First-principles data

## rutile TiO2 with 1 Al for Ti and 1 Ta for Ti in 8 formula units, lowest arrangement found, (110) film at +2% biaxial strain, space group P1, the ideal rutile cell's axes a ≤ b, single domain at 0 K and fixed strain
r2SCAN+rVV10 with PBEsol's Born charges and ε∞ results
remark: this method missed its lab check; for one orientation of the dopants; the cell is polar, so this may be a frozen ferroelectric's response; undoped rutile TiO2 comes out much too soft
min. principal dielectric constant (static): 149
second-largest eigenvalue of the total (electronic + ionic) dielectric tensor: 187
largest eigenvalue of the static dielectric tensor: 433